Relaxed structures from a DFT study of an N vacancy near the interface of Si3N4 on GaN(1-100)

They can include metastable forms and reference structures, such as a clean host or a free molecule. Learned potentials proposed many of the starting structures, and made any amorphous part.

A periodic cell (Ga80H18N149Si50, charge +2, net moment 1 μB), relaxed in HSE06:
297
Lattice="12.7344 0 0 0 10.3688 0 -0.7444 -0.0573 24.4299" pbc="T T T"
H 7.725 9.908 -0.002
Ga 4.692 2.377 0.511
Ga 10.948 2.439 0.538
Ga 7.79 2.586 0.485
N 4.559 4.43 0.593
N 1.439 9.602 0.6
Ga 1.478 2.492 0.687
N 1.336 4.545 0.67
N 10.846 4.458 0.715
N 7.689 4.609 0.693
N 10.853 9.697 0.683
N 4.753 9.653 0.845
Ga 1.301 7.685 0.913
Ga 4.565 7.708 0.894
Ga 10.849 7.731 0.924
Ga 7.729 7.718 0.98
N 7.782 9.651 0.981
N 9.347 1.951 1.542
Ga 12.546 10.328 1.529
N 3.102 1.899 1.616
N 12.552 1.913 1.553
N 6.267 1.972 1.601
Ga 2.95 5.114 1.631
Ga 9.367 0.011 1.746
Ga 6.135 5.121 1.733
Ga 9.302 5.134 1.735
Ga 12.464 5.128 1.677
N 2.937 7.068 1.733
Ga 3.045 10.309 1.654
Ga 6.233 0.031 1.809
N 6.106 7.051 1.82
N 12.442 7.09 1.813
N 9.301 7.071 1.866
Ga 12.531 2.531 3.448
N 12.537 9.704 3.411
Ga 3.029 2.537 3.473
Ga 9.348 2.548 3.46
Ga 6.192 2.554 3.486
N 2.977 4.493 3.46
N 6.14 4.494 3.528
N 9.317 4.489 3.534
N 12.505 4.485 3.491
N 2.987 9.679 3.474
N 9.366 9.706 3.549
Ga 2.954 7.719 3.574
Ga 6.133 7.739 3.625
Ga 9.325 7.743 3.649
Ga 12.493 7.744 3.608
N 6.175 9.699 3.589
N 1.404 1.916 4.372
N 4.6 1.915 4.42
N 7.774 1.92 4.418
N 10.947 1.916 4.39
Ga 1.373 5.127 4.42
Ga 1.383 10.331 4.389
Ga 10.973 10.335 4.429
Ga 4.545 5.14 4.454
Ga 7.735 5.144 4.476
Ga 10.923 5.132 4.46
N 1.364 7.086 4.468
N 4.534 7.092 4.492
N 7.722 7.095 4.516
N 10.919 7.088 4.517
Ga 4.562 10.334 4.456
Ga 7.774 10.341 4.481
Ga 1.391 2.546 6.248
N 1.381 9.689 6.226
Ga 10.943 2.543 6.266
Ga 4.579 2.557 6.279
Ga 7.759 2.555 6.284
N 1.384 4.499 6.257
N 4.558 4.508 6.281
N 7.733 4.503 6.295
N 10.92 4.494 6.287
Ga 1.37 7.73 6.304
Ga 4.548 7.74 6.326
Ga 7.729 7.738 6.344
Ga 10.917 7.728 6.341
N 4.551 9.695 6.273
N 7.759 9.692 6.286
N 10.96 9.687 6.259
N -0.192 1.907 7.19
N 2.978 1.923 7.189
N 6.165 1.93 7.214
N 9.355 1.912 7.197
Ga -0.211 5.125 7.201
Ga 2.969 5.144 7.213
Ga 6.146 5.149 7.231
Ga 9.323 5.132 7.23
N -0.217 7.081 7.215
N 2.955 7.097 7.22
N 6.135 7.103 7.242
N 9.317 7.085 7.239
Ga -0.188 10.321 7.193
Ga 2.955 10.335 7.183
Ga 6.156 10.343 7.173
Ga 9.362 10.327 7.178
Ga 2.984 2.575 9.04
N -0.208 4.479 9.034
Ga -0.239 7.717 9.044
Ga 2.955 7.747 9.047
N -0.179 9.674 9.026
N 2.963 9.703 9.012
N 6.155 9.716 8.98
N 9.349 9.672 8.984
Ga -0.189 2.527 9.054
Ga 9.351 2.545 9.055
Ga 6.167 2.584 9.073
N 2.986 4.524 9.056
N 6.149 4.527 9.066
N 9.298 4.493 9.065
Ga 9.29 7.718 9.076
Ga 6.136 7.761 9.078
Ga 4.569 0.025 9.873
N 10.894 7.043 9.941
N 1.354 7.087 9.947
Ga 7.761 10.344 9.874
Ga 10.938 10.283 9.911
N 1.421 1.903 9.997
N 7.767 1.939 10
N 10.952 1.87 9.974
N 4.557 1.985 10.012
Ga 1.38 5.127 9.963
Ga 7.713 5.15 10.045
Ga 10.913 5.09 9.951
Ga 4.579 5.169 10.016
N 4.537 7.121 9.984
N 7.698 7.1 10.038
Ga 1.4 10.316 9.994
N 7.76 9.682 11.643
N 4.615 9.776 11.648
Ga 1.296 7.736 11.749
N 10.946 9.586 11.693
Ga 1.457 2.523 11.837
Ga 10.974 2.458 11.828
N 10.899 4.4 11.758
N 1.405 4.468 11.788
Ga 10.831 7.644 11.762
Ga 4.486 7.821 11.782
Ga 7.798 2.594 11.86
Ga 4.569 2.669 11.872
N 7.658 4.548 11.912
N 4.609 4.616 11.888
Ga 7.652 7.761 11.893
N 1.434 9.693 11.859
Ga 6.228 0.047 12.541
N 6.175 1.966 12.649
N -0.301 6.967 12.637
Ga 9.359 10.149 12.621
Ga -0.236 4.969 12.701
N 2.853 7.103 12.708
Ga -0.23 10.248 12.747
N 9.382 1.74 12.797
N -0.096 1.855 12.76
Ga 9.331 4.962 12.788
Ga 2.943 5.169 12.759
N 9.265 6.946 12.773
Ga 3.138 10.334 12.766
N 6 7.371 12.943
N 3.035 1.931 12.989
Ga 6.12 5.301 13.036
H 6.168 2.141 13.653
N 3.845 9.169 14.148
H 11.961 9.877 14.14
Si 2.67 7.987 14.223
N 8.966 9.211 14.216
Si -0.304 7.438 14.297
Si 5.459 8.558 14.346
N 9.292 3.891 14.381
N -0.314 4.058 14.351
N 3.166 4.358 14.42
Si 9.274 7.554 14.443
N 6.371 9.975 14.373
Si 9.581 2.203 14.509
Si -0.113 2.397 14.456
Si 2.91 2.674 14.643
N 1.058 8.463 14.618
N 6.01 5.009 15.008
N 10.875 7.515 14.964
N 11.165 1.791 15.133
Si 7.875 10.052 15.185
N 1.398 2.171 15.404
N 0.272 6.313 15.438
H 11.172 0.852 15.512
Si 4.465 4.441 15.528
N 8.415 6.334 15.512
N 8.579 1.243 15.637
N 2.869 7.163 15.698
N 4.265 2.674 15.822
Si -0.376 4.845 15.838
N 5.582 7.591 15.764
Si 9.167 4.696 15.857
H 10.934 7.276 15.944
Si 6.752 6.312 16.03
Si 1.267 7.471 16.09
H 7.322 3.523 16.42
N 10.767 4.861 16.52
N 7.689 9.07 16.558
Si 4.194 7.146 16.681
H 6.722 8.785 16.672
N 2.224 0.153 16.926
N 8.225 3.578 16.892
N 4.249 5.399 16.999
Si 1.609 1.8 17.133
H 1.567 4.912 17.105
N 0.635 4.531 17.226
Si 8.636 1.903 17.289
Si 4.405 2.257 17.472
N 0.79 8.06 17.573
H 9.9 9.81 17.618
N 6.58 6.281 17.944
Si 1.024 9.755 17.852
Si 8.518 9.496 17.954
N 12.036 9.986 17.955
N 4.772 0.628 18.053
Si 10.86 5.361 18.118
N 3.85 8.142 18.074
Si 3.425 9.873 18.103
N 2.843 2.555 18.158
N 7.726 0.693 18.328
N 0.235 2.039 18.28
N 10.084 2.144 18.286
N 5.555 3.314 18.306
Si 5.336 5.122 18.259
N 10.902 7.056 18.303
Si 12.067 8.246 18.454
Si 11.49 1.094 18.701
Si 0.356 3.742 18.703
H 2.331 6.246 18.796
Si 6.201 0.296 19.038
N 9.326 5.156 18.973
N 8.452 8.104 18.976
N 11.569 4.243 19.256
Si 6.859 7.539 19.291
N 2.076 9.862 19.257
Si 9.945 3.548 19.401
Si 9.536 6.867 19.373
Si 3.405 7.043 19.374
N 6.031 9.03 19.457
N 4.709 5.895 19.757
Si 5.665 2.77 19.946
Si 2.748 2.956 19.851
N 1.6 4.277 19.877
H 7.363 4.409 19.912
N -0.178 8.389 20.078
H 5.318 8.965 20.177
N 11.08 0.537 20.375
H 1.968 0.901 20.503
N 5.964 1.215 20.526
Si 1.452 8.898 20.5
N 4.242 3.421 20.63
N 6.796 3.964 20.644
N 2.815 7.822 20.796
N 2.054 1.828 20.898
N 9.404 2.865 20.929
H -0.622 3.312 20.918
N 9.946 6.898 21.005
N 6.884 7.188 21.023
Si 5.125 4.844 21.06
H 10.652 6.187 21.206
Si 11.872 9.556 21.162
H 7.508 6.425 21.272
Si 1.821 5.015 21.397
Si 10.612 1.759 21.579
N -0.631 2.6 21.645
N 0.714 9.776 21.804
Si 8.004 3.265 21.909
Si 1.001 2.309 22.139
Si 5.87 1.031 22.321
N 1.301 6.363 22.329
Si 9.79 7.853 22.38
Si 6.936 8.286 22.447
H 11.636 3.938 22.458
Si 2.626 7.541 22.492
N 10.972 9.095 22.512
N 1.426 3.924 22.618
N 8.512 9.041 22.649
N 5.472 4.875 22.723
N 5.738 9.6 22.659
N 8.429 4.656 22.84
N 7.093 2.144 22.911
N 11.534 4.888 22.858
N 2.705 9.185 23.114
N 10.116 1.345 23.196
N 4.443 1.265 23.342
Si 0.418 5.184 23.435
Si 9.829 10.04 23.389
Si 1.226 10.091 23.386
Si 4.006 5.192 23.521
Si 4.202 9.941 23.544
N 1.044 1.397 23.557
Si 9.996 5.18 23.562
Si 6.977 5.369 23.552
N 3.687 6.823 23.593
N 9.908 6.838 23.715
N 6.867 7.051 23.652
H 0.107 6.769 24.049

A periodic cell (Ga80H18N149Si50, charge +1), relaxed in HSE06:
297
Lattice="12.7344 0 0 0 10.3688 0 -0.7444 -0.0573 24.4299" pbc="T T T"
Ga 4.694 2.366 0.508
Ga 10.953 2.427 0.527
Ga 7.795 2.563 0.45
N 4.559 4.425 0.624
N 1.437 9.6 0.616
Ga 1.483 2.501 0.691
N 10.841 4.444 0.716
N 1.329 4.554 0.678
N 7.659 4.586 0.654
N 10.85 9.68 0.679
Ga 1.293 7.677 0.905
Ga 4.55 7.708 0.9
Ga 7.719 7.686 0.935
Ga 10.841 7.714 0.911
N 4.751 9.65 0.853
N 7.779 9.624 0.967
N 9.348 1.935 1.535
Ga 12.541 10.322 1.524
N 3.107 1.9 1.628
N 12.555 1.907 1.556
N 6.272 1.957 1.596
Ga 2.937 5.115 1.637
Ga 6.139 5.11 1.731
Ga 9.283 5.116 1.701
Ga 12.456 5.122 1.667
N 2.926 7.068 1.748
Ga 3.042 10.31 1.657
Ga 9.361 10.362 1.731
Ga 6.239 0.017 1.804
N 6.101 7.042 1.813
N 9.284 7.053 1.85
N 12.432 7.084 1.812
Ga 9.346 2.54 3.443
Ga 12.528 2.527 3.442
N 12.533 9.7 3.413
Ga 3.029 2.536 3.476
Ga 6.193 2.545 3.475
N 2.972 4.492 3.469
N 6.139 4.487 3.529
N 9.307 4.482 3.516
N 12.5 4.481 3.491
N 2.985 9.679 3.48
N 9.362 9.696 3.542
Ga 2.948 7.718 3.577
Ga 6.133 7.732 3.613
Ga 9.315 7.731 3.629
Ga 12.486 7.739 3.601
N 6.174 9.692 3.59
N 1.401 1.915 4.375
N 4.602 1.913 4.422
N 7.774 1.914 4.415
N 10.943 1.912 4.387
Ga 1.366 5.125 4.418
Ga 10.914 5.126 4.445
Ga 1.378 10.329 4.387
Ga 10.967 10.33 4.421
Ga 4.543 5.138 4.451
Ga 7.734 5.137 4.469
N 1.356 7.084 4.472
N 4.533 7.09 4.491
N 7.718 7.088 4.513
N 10.909 7.083 4.511
Ga 4.562 10.331 4.453
Ga 7.774 10.335 4.475
Ga 1.388 2.545 6.246
N 1.378 9.689 6.228
Ga 10.939 2.541 6.259
Ga 4.58 2.556 6.277
Ga 7.758 2.552 6.277
N 1.381 4.499 6.259
N 4.557 4.508 6.281
N 7.732 4.501 6.292
N 10.915 4.492 6.28
Ga 1.365 7.729 6.302
Ga 4.547 7.739 6.323
Ga 7.727 7.735 6.337
Ga 10.911 7.725 6.332
N 4.55 9.695 6.274
N 7.759 9.69 6.284
N 10.956 9.685 6.256
N -0.196 1.907 7.189
N 2.977 1.923 7.188
N 6.165 1.929 7.213
N 9.353 1.911 7.196
Ga -0.217 5.124 7.197
Ga 2.967 5.144 7.211
Ga 6.146 5.148 7.229
Ga 9.32 5.13 7.226
N 2.953 7.098 7.218
N 6.134 7.103 7.241
N 9.313 7.084 7.237
N 12.511 7.081 7.213
Ga -0.193 10.32 7.19
Ga 2.953 10.335 7.181
Ga 6.156 10.342 7.171
Ga 9.36 10.325 7.175
Ga 2.984 2.576 9.039
N -0.211 4.48 9.032
Ga -0.243 7.717 9.042
Ga 2.954 7.748 9.046
N -0.182 9.674 9.025
N 2.962 9.704 9.011
N 6.156 9.717 8.979
N 9.348 9.673 8.983
Ga -0.191 2.527 9.053
Ga 9.35 2.545 9.053
Ga 6.168 2.585 9.073
N 2.985 4.526 9.054
N 6.149 4.528 9.065
N 9.296 4.493 9.063
Ga 9.288 7.718 9.074
Ga 6.136 7.762 9.076
Ga 4.569 0.027 9.871
Ga 7.761 -0.024 9.876
N 10.891 7.044 9.94
N 1.351 7.088 9.943
Ga 10.936 10.283 9.914
N 1.42 1.905 9.995
N 7.766 1.941 10.001
N 10.95 1.871 9.974
N 4.557 1.987 10.009
Ga 1.378 5.128 9.962
Ga 10.911 5.09 9.952
Ga 4.579 5.171 10.017
Ga 7.713 5.15 10.047
N 4.536 7.124 9.981
N 7.697 7.102 10.038
Ga 1.398 10.318 9.992
N 7.763 9.684 11.644
N 4.616 9.78 11.643
Ga 1.294 7.737 11.747
N 10.944 9.587 11.695
Ga 1.459 2.525 11.839
Ga 10.972 2.458 11.831
N 10.898 4.401 11.757
N 1.406 4.469 11.785
Ga 10.827 7.644 11.764
Ga 4.487 7.824 11.782
Ga 7.8 2.597 11.863
Ga 4.569 2.672 11.874
N 7.658 4.55 11.912
N 4.611 4.62 11.886
Ga 7.652 7.762 11.896
N 1.433 9.695 11.855
Ga 6.228 0.049 12.542
N 6.175 1.969 12.647
N -0.304 6.964 12.628
Ga 9.359 10.15 12.632
Ga -0.237 4.966 12.705
N 2.854 7.105 12.699
Ga 3.14 -0.03 12.765
N 9.381 1.743 12.8
N -0.097 1.856 12.755
Ga 9.331 4.964 12.794
Ga 2.944 5.171 12.759
N 9.263 6.948 12.777
Ga -0.229 10.249 12.751
N 6 7.375 12.939
N 3.038 1.936 12.986
Ga 6.119 5.306 13.048
H 6.167 2.142 13.652
N 3.846 9.169 14.138
H 11.961 9.888 14.144
Si 2.671 7.988 14.217
N 8.963 9.212 14.224
Si -0.303 7.428 14.291
N 9.294 3.898 14.383
N -0.316 4.057 14.351
N 3.172 4.364 14.417
Si 5.46 8.562 14.35
N 6.373 9.979 14.372
Si 9.58 2.208 14.518
Si -0.111 2.397 14.454
Si 9.271 7.554 14.453
Si 2.915 2.682 14.649
N 1.056 8.458 14.601
N 6.011 5.018 15.01
N 10.878 7.51 14.96
N 11.167 1.791 15.128
Si 7.874 10.061 15.194
N 1.399 2.173 15.391
N 0.284 6.303 15.42
H 11.171 0.865 15.535
Si 4.467 4.45 15.537
N 8.413 6.339 15.522
N 8.581 1.25 15.642
N 2.871 7.165 15.687
N 4.268 2.687 15.826
Si -0.367 4.841 15.846
N 5.579 7.596 15.762
Si 9.172 4.7 15.867
H 10.941 7.283 15.944
Si 6.746 6.318 16.052
Si 1.268 7.467 16.081
H 7.323 3.532 16.434
N 10.775 4.865 16.52
N 7.679 9.083 16.566
Si 4.192 7.146 16.681
H 6.707 8.818 16.687
N 2.21 0.137 16.891
N 8.234 3.583 16.891
N 4.247 5.407 16.999
Si 1.603 1.781 17.12
H 1.583 4.896 17.103
N 0.645 4.533 17.233
Si 8.64 1.912 17.307
Si 4.41 2.279 17.488
N 0.77 8.056 17.549
H 9.887 9.826 17.618
Si 1.019 9.748 17.841
N 12.027 9.981 17.944
N 4.765 0.64 18.032
N 6.556 6.295 17.954
Si 8.508 9.512 17.967
N 2.826 2.533 18.133
Si 10.868 5.358 18.126
N 3.834 8.147 18.058
Si 3.416 9.885 18.082
N 7.719 0.713 18.33
N 0.236 2.03 18.267
N 10.091 2.14 18.296
N 5.551 3.343 18.317
Si 5.312 5.128 18.296
N 10.897 7.055 18.306
Si 12.062 8.244 18.454
Si 11.501 1.086 18.707
Si 0.373 3.729 18.714
H 2.217 6.304 18.838
Si 6.183 0.336 19.041
N 9.341 5.143 18.973
N 8.454 8.108 18.973
N 11.588 4.242 19.249
N 2.075 9.863 19.224
Si 6.851 7.562 19.271
Si 9.977 3.54 19.425
Si 9.524 6.854 19.378
Si 3.346 7.073 19.36
N 6.037 9.061 19.418
N 4.607 5.888 19.735
Si 2.722 2.85 19.837
N 1.579 4.163 19.934
H 7.528 4.336 19.892
Si 5.743 2.853 19.991
N -0.16 8.399 20.067
H 5.319 8.97 20.129
N 11.117 0.533 20.387
N 5.924 1.225 20.528
Si 1.462 8.95 20.499
N 4.217 3.323 20.576
N 7.019 3.798 20.593
N 2.823 7.873 20.802
H -0.562 3.338 20.95
N 2.099 1.753 20.967
N 9.531 2.867 20.974
N 9.96 6.89 20.998
N 6.83 7.232 20.982
Si 4.404 4.907 21.143
H 10.682 6.194 21.194
H 6.905 6.261 21.24
Si 11.876 9.534 21.168
H 2.753 1.059 21.295
Si 1.969 4.995 21.428
Si 10.701 1.756 21.597
N -0.548 2.601 21.65
N 0.701 9.74 21.84
Si 8.06 3.221 21.869
Si 1.061 2.338 22.179
Si 5.882 1.024 22.302
N 1.301 6.345 22.306
Si 9.767 7.829 22.372
Si 6.918 8.263 22.423
H 11.647 3.937 22.462
Si 2.593 7.541 22.483
N 10.954 9.069 22.503
N 5.389 4.852 22.63
N 1.493 3.94 22.686
N 8.495 9.021 22.65
N 5.737 9.595 22.669
N 8.433 4.609 22.847
N 7.126 2.104 22.905
N 11.536 4.878 22.87
N 2.708 9.187 23.126
N 10.172 1.323 23.206
N 4.437 1.262 23.331
Si 0.436 5.183 23.407
Si 9.828 10.024 23.378
Si 1.225 10.083 23.403
Si 6.937 5.309 23.475
Si 4.209 9.934 23.547
N 1.083 1.393 23.578
Si 4.031 5.205 23.578
Si 9.983 5.159 23.55
N 3.638 6.813 23.614
N 6.828 7.003 23.61
N 9.888 6.817 23.711
H 0.118 6.798 24.031
H 6.972 9.835 24.417

A periodic cell (Ga80H18N149Si50, net moment 1 μB), relaxed in HSE06:
297
Lattice="12.7344 0 0 0 10.3688 0 -0.7444 -0.0573 24.4299" pbc="T T T"
H 7.719 9.9 -0.002
Ga 7.802 2.584 0.446
Ga 4.707 2.403 0.511
Ga 10.962 2.433 0.52
N 1.447 9.615 0.622
Ga 1.496 2.514 0.67
N 4.603 4.443 0.669
N 10.859 4.448 0.716
N 1.352 4.564 0.658
N 7.68 4.6 0.651
N 10.859 9.682 0.685
Ga 1.312 7.682 0.888
Ga 4.582 7.71 0.894
Ga 7.733 7.693 0.946
Ga 10.857 7.714 0.913
N 4.761 9.662 0.869
N 7.79 9.634 0.979
N 9.359 1.943 1.537
Ga 12.555 10.329 1.518
N 3.111 1.909 1.623
N 12.567 1.916 1.552
N 6.286 1.967 1.603
Ga 2.97 5.124 1.619
Ga 9.372 0.003 1.731
Ga 6.148 5.118 1.723
Ga 9.292 5.122 1.692
Ga 12.479 5.129 1.651
N 2.942 7.079 1.748
Ga 3.053 10.319 1.652
Ga 6.249 0.031 1.808
N 6.124 7.053 1.833
N 12.449 7.09 1.815
N 9.303 7.061 1.859
Ga 9.356 2.549 3.438
Ga 12.539 2.535 3.431
N 12.541 9.708 3.416
Ga 3.037 2.547 3.465
Ga 6.205 2.559 3.472
N 2.981 4.502 3.468
N 6.158 4.498 3.54
N 9.32 4.49 3.516
N 12.514 4.489 3.485
N 2.993 9.688 3.484
N 9.372 9.704 3.548
Ga 2.96 7.725 3.568
Ga 6.146 7.741 3.618
Ga 9.328 7.739 3.631
Ga 12.499 7.745 3.596
N 6.185 9.702 3.599
N 1.41 1.922 4.375
N 4.609 1.922 4.421
N 7.786 1.923 4.419
N 10.954 1.92 4.387
Ga 1.379 5.132 4.41
Ga 4.556 5.144 4.443
Ga 10.927 5.133 4.436
Ga 1.388 10.337 4.383
Ga 10.977 10.337 4.419
Ga 7.746 5.145 4.467
N 1.368 7.091 4.474
N 4.542 7.098 4.497
N 7.733 7.097 4.523
N 10.922 7.09 4.515
Ga 4.569 10.34 4.45
Ga 7.784 10.343 4.476
Ga 1.395 2.552 6.24
N 1.383 9.695 6.23
Ga 10.946 2.547 6.254
Ga 4.585 2.563 6.271
Ga 7.765 2.559 6.274
N 1.387 4.505 6.258
N 4.563 4.515 6.282
N 7.74 4.507 6.296
N 10.923 4.499 6.279
Ga 1.373 7.734 6.299
Ga 4.553 7.745 6.321
Ga 7.735 7.742 6.339
Ga 10.919 7.73 6.331
N 4.556 9.701 6.277
N 7.765 9.697 6.289
N 10.962 9.691 6.259
N -0.19 1.912 7.189
N 2.983 1.929 7.189
N 6.171 1.935 7.214
N 9.361 1.917 7.197
Ga -0.209 5.129 7.193
Ga 2.973 5.148 7.208
Ga 9.328 5.135 7.224
Ga 6.152 5.153 7.226
N -0.216 7.086 7.216
N 2.959 7.103 7.221
N 6.14 7.108 7.245
N 9.322 7.09 7.242
Ga -0.187 10.326 7.189
Ga 2.959 10.341 7.18
Ga 6.161 10.348 7.17
Ga 9.367 10.331 7.176
Ga 2.986 2.579 9.037
N -0.209 4.483 9.032
Ga -0.24 7.72 9.042
Ga 2.956 7.751 9.046
N -0.18 9.677 9.027
N 2.963 9.708 9.012
N 6.157 9.721 8.981
N 9.35 9.676 8.986
Ga -0.189 2.53 9.051
Ga 9.352 2.548 9.052
Ga 6.17 2.588 9.071
N 2.987 4.529 9.055
N 6.15 4.532 9.065
N 9.298 4.497 9.064
Ga 9.291 7.721 9.075
Ga 6.138 7.764 9.077
Ga 4.571 0.029 9.873
Ga 7.762 -0.022 9.878
N 10.893 7.045 9.941
N 1.354 7.09 9.946
Ga 10.938 10.285 9.915
N 1.422 1.906 9.994
N 7.768 1.943 10.001
N 10.952 1.872 9.973
N 4.559 1.989 10.01
Ga 1.379 5.129 9.962
Ga 10.912 5.091 9.951
Ga 4.58 5.173 10.019
Ga 7.713 5.152 10.047
N 4.538 7.126 9.985
N 7.699 7.104 10.04
Ga 1.4 10.319 9.993
N 7.759 9.683 11.646
N 4.614 9.779 11.645
N 10.942 9.585 11.697
Ga 1.458 2.523 11.839
Ga 10.969 2.457 11.831
N 10.893 4.399 11.754
N 1.403 4.468 11.786
Ga 10.824 7.642 11.765
Ga 1.292 7.735 11.751
Ga 4.484 7.823 11.786
Ga 7.798 2.595 11.864
Ga 4.567 2.671 11.875
N 7.654 4.548 11.912
N 4.608 4.619 11.888
Ga 7.648 7.76 11.9
N 1.431 9.693 11.855
Ga 6.225 0.045 12.548
N 6.173 1.966 12.649
N -0.308 6.96 12.627
Ga 9.356 10.145 12.635
N -0.1 1.852 12.749
Ga -0.241 4.962 12.705
N 2.85 7.103 12.702
N 9.378 1.738 12.798
Ga 9.327 4.959 12.794
Ga 2.94 5.168 12.764
N 9.261 6.943 12.775
Ga -0.231 10.246 12.752
Ga 3.136 10.337 12.767
N 5.996 7.372 12.941
N 3.035 1.933 12.983
Ga 6.114 5.305 13.057
H 6.165 2.142 13.654
N 3.837 9.166 14.138
H 11.964 9.889 14.146
Si 2.663 7.984 14.226
N 8.953 9.202 14.222
N -0.336 4.046 14.344
Si -0.309 7.419 14.292
N 9.278 3.887 14.379
N 3.163 4.359 14.42
Si 5.449 8.557 14.359
N 6.365 9.972 14.376
Si 9.571 2.199 14.519
Si -0.116 2.389 14.452
Si 9.263 7.544 14.454
N 1.047 8.447 14.605
Si 2.909 2.676 14.652
N 6 5.015 15.013
N 10.871 7.507 14.959
N 11.159 1.782 15.122
Si 7.867 10.049 15.2
N 1.392 2.155 15.38
N 0.276 6.286 15.411
H 11.163 0.865 15.548
Si 4.457 4.444 15.546
N 8.398 6.331 15.512
N 8.572 1.238 15.639
N 2.863 7.156 15.689
N 4.262 2.679 15.823
Si -0.39 4.83 15.841
N 5.561 7.59 15.765
Si 9.151 4.69 15.863
H 10.934 7.292 15.946
Si 6.734 6.317 16.061
Si 1.258 7.447 16.087
H 7.299 3.526 16.448
N 10.751 4.863 16.512
N 7.673 9.066 16.568
Si 4.178 7.134 16.697
H 6.699 8.813 16.692
N 2.189 0.106 16.886
N 8.218 3.57 16.885
N 4.237 5.396 17.007
Si 1.585 1.75 17.114
H 1.554 4.86 17.1
N 0.613 4.501 17.215
Si 8.621 1.897 17.309
Si 4.393 2.269 17.489
N 0.758 8.024 17.556
H 9.866 9.81 17.634
Si 1.003 9.72 17.847
N 6.551 6.287 17.941
N 12.009 9.943 17.947
N 4.746 0.628 18.027
Si 8.487 9.498 17.982
N 2.804 2.51 18.116
Si 10.838 5.344 18.124
N 3.816 8.125 18.071
Si 3.4 9.865 18.087
N 0.203 1.994 18.236
N 7.694 0.701 18.324
N 10.07 2.115 18.29
N 5.533 3.333 18.316
Si 5.308 5.122 18.309
N 10.876 7.039 18.312
Si 12.054 8.213 18.472
Si 11.478 1.052 18.703
Si 0.338 3.692 18.696
H 2.229 6.274 18.901
Si 6.158 0.334 19.047
N 9.315 5.133 18.976
N 8.431 8.096 18.991
N 11.554 4.215 19.226
N 2.059 9.845 19.223
Si 6.824 7.549 19.289
Si 9.949 3.521 19.422
Si 9.502 6.84 19.393
Si 3.364 7.053 19.405
N 6.014 9.056 19.409
Si 2.691 2.847 19.824
N 4.659 5.896 19.755
N 1.522 4.124 19.889
H 7.508 4.354 19.904
Si 5.72 2.857 20.001
N -0.154 8.375 20.079
H 5.324 8.972 20.148
N 11.092 0.497 20.38
N 5.901 1.222 20.533
Si 1.471 8.937 20.515
N 4.188 3.325 20.565
N 7.022 3.769 20.578
N 2.848 7.894 20.827
N 2.081 1.734 20.946
H -0.595 3.331 20.937
N 9.511 2.844 20.965
N 9.977 6.893 21
N 6.843 7.237 21.004
Si 4.331 4.903 21.177
H 10.709 6.207 21.193
Si 11.877 9.515 21.173
H 2.752 1.067 21.294
H 6.518 6.328 21.289
Si 1.97 5.009 21.375
Si 10.678 1.734 21.584
N -0.582 2.576 21.615
N 0.699 9.74 21.84
Si 8.051 3.225 21.868
Si 1.03 2.333 22.142
Si 5.877 1.032 22.312
N 1.326 6.351 22.323
H 11.637 3.942 22.44
Si 9.77 7.824 22.377
Si 6.927 8.275 22.439
Si 2.629 7.532 22.517
N 10.964 9.059 22.517
N 1.422 3.935 22.6
N 5.444 4.888 22.609
N 8.506 9.028 22.642
N 5.746 9.609 22.69
N 8.451 4.605 22.846
N 7.128 2.105 22.909
N 11.536 4.88 22.858
N 2.712 9.203 23.138
N 10.169 1.317 23.205
N 4.439 1.274 23.345
Si 0.451 5.168 23.369
Si 9.836 10.019 23.381
Si 1.23 10.093 23.399
Si 3.994 5.167 23.53
Si 9.988 5.156 23.545
Si 6.944 5.327 23.452
N 1.069 1.404 23.559
N 3.708 6.841 23.631
N 6.858 7.023 23.626
Si 4.212 9.944 23.563
N 9.893 6.815 23.717
H 0.123 6.842 24.015
